DFT results

Formula, Symmetry, System, Functional, Remark, Result
amorphous In-Ga-Zn oxide (In:Ga:Zn = 4:1:1), -, "O atom (bonded to 2 In and 1 Ga; 3.42 Å from the defect) at an O vacancy (charge 0; the missing O was bonded to 2 In and 2 Ga; nearest metals Ga at 1.5 Å, Ga at 1.7 Å, In at 2.3 Å, In at 2.4 Å and Ga at 3.4 Å)", DFT-r2SCAN, such values missed their lab check; a learned potential made the glass; the structure isn't a minimum in HSE06, quadrupole coupling C_Q of ¹⁷O 3.91 MHz; field-gradient asymmetry η 0.28
low-density a-InGaZnO4 (5.24 g/cm³) with interstitial Cl, -, "vs. ½Cl2, Fermi level set to the CB edge, relaxed site structure for q = -1: twofold-coordinated chloride, r(Cl–Zn) = 2.31 Å and 2.53 Å", DFT-r2SCAN, a learned potential made the glass; not checked against measurements; one site in one model, formation energy (charge -1) -1.87 eV
the gas-phase reaction HfCp(NMe2)3 → Hf(NMe2)3 + Cp, -, -, PBE0-D3(BJ), not checked against measurements, bond dissociation enthalpy at 298 K 406.7 kJ/mol; reaction entropy at 298 K and 1 bar 210 J/(mol K)
2H-WSe2, -, interstitial Si, DD-RSH-CAM, a lower state may be missing; a further charge may be stable; this method missed its lab check, highest stable charge 2 e; lowest stable charge -2 e
CaHg2, P6/mmm, r2SCAN structure, DFT-HSE06, -, "product ρλ of resistivity and mean free path (constant mean free path, along a) 16.4 ×10⁻¹⁶ Ω m²; product ρλ of resistivity and mean free path (constant mean free path, along c) 13.4 ×10⁻¹⁶ Ω m²; product ρλ of resistivity and mean free path (constant mean free path, from the conductivity's mean over directions) 15.3 ×10⁻¹⁶ Ω m²"
otherwise Cl-covered Si(001)-2×1, -, "band of the Si-Cl stretch of Cl bonded to Si (one mode per cell) at the reacting site after the step AsCl3(g) → AsCl2* + Cl* (at the two atoms of one dimer (bare Si and bare Si)), 2.4 nm² cell", rev-vdW-DF2, the product may have lower forms, harmonic wavenumber 527 cm-1
amorphous Al2O3 with 7.2 OH/nm², -, "tetrakis(dimethylamido)hafnium adsorbed on a full inhibitor layer of aniline (bound by aniline + OH* → C6H6N* + H2O; 4.5 per nm²), less one molecule per cell,, surface cell area 1.11 nm²", transition-state theory on ωB97M-V//r²SCAN+rVV10, not checked against measurements; one patch of a glass that a learned potential made; the slab has a lower form; with estimated vibrations, Arrhenius activation energy of molecular desorption (250 °C) 0.73 eV; log10 of the rate constant of molecular desorption in s⁻¹ (150 °C) 10.4; log10 of the rate constant of molecular desorption in s⁻¹ (250 °C) 12.0
reaction TaF3(NH2)(g) + e⁻ → TaF2(NH2)⁺(g) + F(g) + 2e⁻, -, -, r²SCAN-D4//ωB97X-D3(BJ), not checked against measurements, thermochemical threshold energy at 0 K 12.92 eV
cubic ScAl3, Pm-3m, "unsupported nanowire of diameter 1.68 nm with its axis along [111], made, longitudinal transport at 300 K, one 92-atom Al69Sc23 unit per period", RPBE on rescaled r²SCAN geometries, not checked against measurements; the k-mesh may miscount a channel, ballistic conductance (Fermi level shifted by -0.2 eV) 6.29 G₀; ballistic conductance (Fermi level shifted by -0.1 eV) 5.79 G₀; ballistic conductance (Fermi level shifted by +0.1 eV) 5.30 G₀; ballistic conductance (Fermi level shifted by +0.2 eV) 5.65 G₀
β-Mo2N(001) surface reaction MoO2Br2(ad) + H(ad) → MoO2Br(ad) + HBr(ad) (Mo/N termination), -, -, RPBE//rev-vdW-DF2, this method puts whole depositions too far uphill, reaction energy (each species adsorbed separately) 2.07 eV
oxygen vacancy in amorphous In–Ga–Zn–O (In:Ga:Zn = 1:3:2), -, averaged over samples, HSE06 (relaxed in HSE06), a learned potential made the glass; not checked against measurements, long-range migration barrier from the deepest site (charge +2) 1.62 eV
Al-terminated Al3Ta(110) slab with Ag substituted at one Al site 4.0 Å below the surface, -, -, BEEF-vdW on rescaled rev-vdW-DF2 geometries, the same calculation in rev-vdW-DF2 missed its lab check on pure metals, "substitution energy (Ag taken from solid Ag, Al returned to solid Al) 1.48 eV"
Mo(110) carrying one adatom, -, "reaction Mo(CO)3* → Mo(CO)3(g) at the added Mo atom (originally bonded to 4 Mo), 1.75 nm² supercell", rev-vdW-DF2//r²SCAN+rVV10, not checked against measurements; a state may be metastable; a structure isn't fully relaxed, desorption energy of the etch product 6.37 eV
H2O/2OH defect from one additional water molecule in amorphous In-Ga-Zn-O (cation composition 10:1:1), -, "at a site beside a void where it rests at charge 0 as two hydroxyls, with O bonded to In at 2.15 Å, In at 2.17 Å, and O bonded to In at 2.22 Å, In at 2.23 Å, In at 2.25 Å", DFT-r2SCAN, "a learned potential made the glass; not checked against measurements, and a related check on crystals missed; one site in one model", energy as two hydroxyls less that as the whole molecule -1.10 eV
"wurtzite AlN doped with O (12.5% of anion sites), charge-compensated by cation vacancies (4.17% of cation sites)", -, "single-domain configuration, supercell of Al46N42O6, σ_ij = 0 for all components", r²SCAN+rVV10, not checked against measurements, "piezoelectric constant e33 1.44 C/m²; piezoelectric constant e31 -0.70 C/m²; piezoelectric constant e15 -0.32 C/m²; piezoelectric constant e31,f of a clamped film -1.12 C/m²"
C96H54 model of a-C:H at 36 at% H, -, "reaction C=C + HF → C(F)-CH of one molecule with one C=C bond, at one 1.34 Å bond picked as typical, with the attacked C bonded to 3 C, and the double bond's other C to 1 H and 2 C at angles of 118° and 118° to the bond", r²SCAN+rVV10, "barely checked against measurements; the glass is a bond-switching model; probably about 0.2 eV too low, to judge by coupled cluster on molecules", transition-state energy (relative to the free gas and the empty glass) 1.78 eV; activation barrier (from the molecule's lowest state beside the bond) 0.80 eV
gaseous Ta(NtBu)(NEtMe), -, name: (tert-butylimido)(ethylmethylamido)tantalum, PBE0-D3(BJ)//ωB97X-D3(BJ), not checked against measurements, vertical ionization energy 5.92 eV; adiabatic ionization energy (the cation is rearranged) 5.62 eV; vertical electron affinity 0.38 eV; adiabatic electron affinity 0.60 eV; anion vertical detachment energy 1.01 eV
ZB InP, -, "Ga atom occupying a P lattice site, net spin moment: 3 μB for charge +1, 2 μB for charge 0", HISS, the same atoms are lower as another defect; the spin is unsure; such values missed their lab check, emission width at 0 K (electron capture at charge +1) 0.19 eV; emission width at 0 K (hole capture at charge 0) 0.16 eV
wurtzite Al0.67Sc0.33N with Ge on 12.5% of the cation sites and compensating vacancies on 4.17% of the cation sites, -, "stress-free, one quasi-random Al24Sc16Ge6N48 cell", DFT-HSE06, the same calculation in r2SCAN+rVV10 missed its lab check, optical permittivity perpendicular to c 4.85; optical permittivity along c 5.04
gas-phase reaction ScCl2(NCO) → ScCl2 + NCO, -, -, r²SCAN-D4//PBE0-D3(BJ), not checked against measurements, bond dissociation enthalpy at 298 K 496.0 kJ/mol
"ZrO2 in the polar orthorhombic Pca2₁ phase with Y on 12.5% of the cation sublattice, layered by filling adjacent cation planes ⊥ b in turn, and charge-compensating vacancies on 3.12% of O sites", -, "stress-free Zr28Y4O62 cell, monodomain, 1 = long axis, 3 = polarization direction with fluorite as the nonpolar reference", DFT (LDA), not checked against measurements; the polar phase is strongly distorted, elastic constant C44 59 GPa; elastic constant C55 47 GPa; elastic constant C66 86 GPa
"H_i defect in amorphous In-Ga oxide, cation ratio In:Ga = 1:5", -, mean over 5 sites with 1×In + 1×Ga around each, DFT-HSE06, a learned potential made the glass; probably too shallow; leaves out levels buried in the valence band, filled Kohn-Sham level of H relative to the conduction band minimum (charge -1) -2.77 eV
aqueous cleavage of the Ge-O bond of GeH2(GeH3)-OH (a cluster model of germanium) by H2O2 (keeping its O-O bond), -, "associative pathway, 3 additional explicit waters, etchant concentration 1 mol/L", r²SCAN-D4/SMD//B3LYP-D4, this method missed its lab check, "Gibbs energy barrier at 25 °C (largest rise from the reactants or any minimum reached first) 78.5 kJ/mol; log10 of the Eyring rate per bond in s⁻¹ (25 °C, 1 mol/L of etchant) -1.0"
clean Ru(0001) surface, -, "C atom (bonded to 3 C, and to Ru of the surface) of intact adsorbed benzaldehyde, θ = 0.99 nm⁻²", RPBE ΔSCF on r²SCAN+rVV10 geometries, not checked against measurements, "core-level C 1s binding-energy shift (relative to C bonded to 3 C in gaseous benzaldehyde, after adding the adsorbate-free surface's work function) -1.07 eV"
SiO2 on the polar faces of 4H-SiC (model 3), -, C atom (bonded to 3 Si at 1.78 to 1.79 Å; 3.1 Å from the defect's centre; 0.8 Å into the 4H-SiC from the interface at the C face (000-1) of 4H-SiC) at a C dangling bond (backed by three Si) with added F (charge -2; 0.1 Å into the 4H-SiC from the interface at the C face (000-1) of 4H-SiC) in a stack, PBEsol ΔSCF on HSE06 geometries, atoms' shifts narrowly missed their lab check; one small model of the interface, core-level C 1s binding-energy shift (relative to the same atom without the defect) -3.97 eV; initial-state part of the C 1s shift (relative to the same atom without the defect) -3.71 eV; final-state (screening) part of the C 1s shift (relative to the same atom without the defect) -0.26 eV
monoclinic P21/c HfO2 co-doped with Gd (6.25%) and Nb (6.25%) on the cation sublattice, -, "fully relaxed, single Hf28Gd2Nb2O64 SQS", DFT-r2SCAN, not checked against measurements, mean optical permittivity 4.65
"Cr–Xe pair (neutral atoms, isolated)", -, "lowest state found, head-on (180° c.m. scattering), c.m. energies", scalar-relativistic ωB97M-V, not checked against measurements, distance of closest approach (at 1 eV) 2.397 Å; distance of closest approach (at 3 eV) 2.089 Å; distance of closest approach (at 10 eV) 1.757 Å; distance of closest approach (at 30 eV) 1.458 Å; distance of closest approach (at 100 eV) 1.142 Å; distance of closest approach (at 300 eV) 0.875 Å
OsSi, Pm-3m, -, PBEsol + Boltzmann transport with electron-phonon scattering, the same calculation in r2SCAN missed its lab check on Hall coefficients for a constant mean free path, ordinary weak-field Hall coefficient at 295 K (negative if electron-like) 1.94 ×10⁻¹⁰ m³/C; phonon-limited Hall mobility at 295 K 46 cm²/(V s)
wurtzite AlN, P63mc, "N on Al's site, charge +1, spin 1/2, about Cs symmetry, nucleus: N with 3 N at 1.44 to 1.45 Å, part of the defect and with the most spin", DFT-HSE06, -, isotropic ¹⁴N hyperfine coupling a 98.7 MHz; axial ¹⁴N hyperfine coupling b (A∥ = a + 2b) 34.5 MHz; quadrupole coupling eQVzz/h of ¹⁴N -4.60 MHz; field-gradient asymmetry η 0.02; net spin on the atom (in its Voronoi cell) 0.544 electrons; net s spin on the atom (in its PAW sphere) 0.039 electrons
"P42/nmc tetragonal Hf0.5Zr0.5O2, Ca on 6.25% of cation sites, compensating O vacancies on 3.12% of O sites", -, "film constrained in plane to the (111) net of the polar phase, biaxially strained by +2%, own lowest-energy orientation, alloy modeled by one Hf15Zr15Ca2O62 SQS", r²SCAN+rVV10, "the tetragonal cell is distorted, and is tetragonal only on average", effective coordination number of Ca 6.7; mean bond length of Ca 2.374 Å; effective coordination number of Hf 6.5; mean bond length of Hf 2.129 Å; effective coordination number of Zr 6.7; mean bond length of Zr 2.158 Å
bare C54-TiSi2(001), -, "MoOCl4 adsorbed, 1.57 nm² cell, gas at 10 Pa", transition-state theory on r²SCAN+rVV10, "not checked against measurements; a lower, reacted state exists; the slab has a lower form", "log10 of the equilibrium fractional coverage by the intact molecule, ignoring reactions (250 °C) 0.0"
Si(001) surface with a 2×1 surface unit cell and H termination, -, "reaction SiHCl(g) + H* → SiH2Cl* (insertion in a surface bond) at a surface Ge atom next to Si, 2.36 nm² supercell", r²SCAN+rVV10, -, zero-point correction to the activation barrier (from the adsorbed state) -0.03 eV; zero-point correction to the transition-state energy (relative to the separated reactants) 0.03 eV; zero-point correction to the adsorption energy before reaction 0.06 eV; zero-point correction to the reaction energy (from the separated reactants to the product) 0.11 eV